First-principles data

crystal & space group & case & theory & calculated band gap [eV] \\
\hline
ordered Mg$_{0.5}$Cd$_{0.5}$S$_{0.5}$Se$_{0.5}$(110) & P4/mmm, No. 123 & 10.9 Å film & r2SCAN+SOC & 0.57 \\
Cu$_8$Sn(001) & I4/mmm, No. 139 & 3.7 Å film & HISS & 0.00 \\